DFT results

compound; system; theory; average O–host bond length in the topmost atomic layer [Å]; average O–host bond length for O in the second atomic layer [Å]; d_mean of the O–host bonds, O in the 3rd atomic layer [Å]; d̄_O-host, fourth atomic layer [Å]; average O–host bond length for O in the sixth atomic layer [Å]
bare InP(110) surface; neutral O atom on P's site, 1.47 nm² cell; r2SCAN+rVV10; 2.16; 2.28; 2.29; 2.29; 2.29